Computed values

| compound | symmetry | case | functional | remark | result |
|---|---|---|---|---|---|
| BaAuZn2Ga | No. 107 | - | GGA-PBEsol | - | softest optical mode frequency at q = 0 (negative if unstable) 51.79 cm^-1 |
| Mn2Ga3 | No. 164 | - | GGA-PBEsol | - | softest optical mode frequency at q = 0 (negative if unstable) 89.86 cm^-1 |
| C5H4Br2OS2 | C2/c | at 3 GPa | r²SCAN+D3(BJ) | - | softest optical mode frequency at q = 0 (negative if unstable) 53.60 cm^-1 |
| Sc4Pd2AgIn | No. 166 | - | PET-OMat-S (machine-learned potential) | - | softest optical mode frequency at q = 0 (negative if unstable) 35.78 cm^-1 |
| Cs2Se5 | No. 12 | - | HSE06 hybrid DFT | - | softest optical mode frequency at q = 0 (negative if unstable) -26.67 cm^-1 |
| Sr2ZrTiN4 | No. 99 | - | PET-MAD-S 1.6 (machine-learned potential) | - | softest optical mode frequency at q = 0 (negative if unstable) 108.7 cm^-1 |
| HfZr2S2Se4 | No. 156 | - | vdW-DF2 | - | softest optical mode frequency at q = 0 (negative if unstable) 15.06 cm^-1 |
| Cu2CdO4 | No. 88 | - | MACE-MPA-0 (machine-learned potential) | - | softest optical mode frequency at q = 0 (negative if unstable) 105.1 cm^-1 |
| CaAu3Ni2 | P6/mmm | - | GGA-PBEsol | - | softest optical mode frequency at q = 0 (negative if unstable) 41.28 cm^-1 |
| InAl3SbAs3 | Pmm2 | - | BEEF-vdW | - | softest optical mode frequency at q = 0 (negative if unstable) 55.53 cm^-1 |
| AuZn5 | No. 38 | - | PET-MAD-S 1.6 (machine-learned potential) | - | softest optical mode frequency at q = 0 (negative if unstable) 52.05 cm^-1 |
| Cr4IrCoSi2 | No. 115 | - | GGA-PBEsol | doubtful | softest optical mode frequency at q = 0 (negative if unstable) 81.95 cm^-1 |
| AuPbSeF | P4/nmm | - | vdW-DF3-opt1 | - | softest optical mode frequency at q = 0 (negative if unstable) -72.15 cm^-1 |
| ZrOs2Sn | No. 225 | - | PET-OMat-S (machine-learned potential) | - | softest optical mode frequency at q = 0 (negative if unstable) 158.2 cm^-1 |
| LuIrAl | P-62m | -3.6% biaxial strain in the (0001) plane, other dimensions held | GGA-PBEsol | - | softest optical mode frequency at q = 0 (negative if unstable) 86.98 cm^-1 |
| W2CoNi4Cu | No. 123 | - | SevenNet-0 (machine-learned potential) | - | softest optical mode frequency at q = 0 (negative if unstable) 100.6 cm^-1 |
| Ge2SSe | - | 2D slab | GGA-PBEsol | - | softest optical mode frequency at q = 0 (negative if unstable) 75.17 cm^-1 |
| H8NC3Cl | No. 14 | uniaxial [010] strain of +2.4% | GGA-PBEsol | - | softest optical mode frequency at q = 0 (negative if unstable) 32.32 cm^-1; ⟨ε∞⟩ 2.556; directionally averaged long-wavelength refractive index 1.599 |
| Mg5Lu | P4/mmm | - | PET-MAD-S 1.6 (machine-learned potential) | - | softest optical mode frequency at q = 0 (negative if unstable) 91.09 cm^-1 |
| FeNi8Au2 | No. 12 | - | EAM (force field) | - | softest optical mode frequency at q = 0 (negative if unstable) 82.00 cm^-1 |
| HfZr5Se6 | No. 189 | - | HSE06 hybrid DFT | - | softest optical mode frequency at q = 0 (negative if unstable) -35.97 cm^-1 |
| Sr2GeO2S2 | No. 12 | - | MACE-MPA-0 (machine-learned potential) | - | softest optical mode frequency at q = 0 (negative if unstable) -106.7 cm^-1 |
| NaBrF6 | No. 166 | - | SevenNet-l3i5 (machine-learned potential) | - | softest optical mode frequency at q = 0 (negative if unstable) -112.1 cm^-1 |
| Fe2AgAl3 | No. 123 | - | GGA-PBEsol | - | softest optical mode frequency at q = 0 (negative if unstable) 82.23 cm^-1 |
| Cd2Mg5S4Se3 | No. 160 | - | PET-MAD-S 1.6+D3(BJ) (machine-learned potential) | - | softest optical mode frequency at q = 0 (negative if unstable) 25.58 cm^-1 |
| β-InSe | - | under 1 GPa pressure | rev-vdW-DF2 | - | softest optical mode frequency at q = 0 (negative if unstable) 15.78 cm^-1 |
| Mg2Pb2S3Se | No. 35 | - | MACE-MPA-0 (machine-learned potential) | - | softest optical mode frequency at q = 0 (negative if unstable) 36.16 cm^-1 |
| LiIrS2 | No. 164 | - | GGA-PBEsol | - | softest optical mode frequency at q = 0 (negative if unstable) 174.4 cm^-1; ⟨ε∞⟩ 12.20; directionally averaged long-wavelength refractive index 3.492 |
| C10H10Cl2HgN6O2 | No. 2 | - | PET-OMAD-S+D3(BJ) (machine-learned potential) | - | softest optical mode frequency at q = 0 (negative if unstable) 17.78 cm^-1 |
| Zn2InBi2 | No. 139 | - | PET-OMAD-S (machine-learned potential) | - | softest optical mode frequency at q = 0 (negative if unstable) 44.86 cm^-1 |
| KInC2O6 | No. 148 | - | MACE-MPA-0+D3(BJ) (machine-learned potential) | - | softest optical mode frequency at q = 0 (negative if unstable) 98.75 cm^-1 |
| TaNbMo2 | No. 47 | - | GGA-PBEsol | - | softest optical mode frequency at q = 0 (negative if unstable) 157.9 cm^-1 |